Calculated properties

r²SCAN+SOC predicts that the (111) surface of Cs2BiF6 in Fm-3m (16.1 Å film) (remark: doubtful: the average over energy may be far from the value at the Fermi level itself, and can even change the other way) has a density of states within about 0.2 eV of the Fermi level of 0.547 states/eV per atom. DFT (LDA) gives GeTiTe3 in R-3 a density of states within about 0.2 eV of the Fermi level of 0.574 states/eV per atom and a largest spin moment on one atom of 0.000 μB. HISS gives the (110) surface of WNi2 in Immm (6.4 Å film) a density of states within about 0.2 eV of the Fermi level of 0.431 states/eV per atom. v2-sregTM predicts that a slab model of the (110) surface of AuMgSr2 (around 8 Å in thickness, indices relative to the ordered structure's axes, outermost Au exchanged for Pt) (remark: doubtful) has a density of states within about 0.2 eV of the Fermi level of 0.726 states/eV per atom.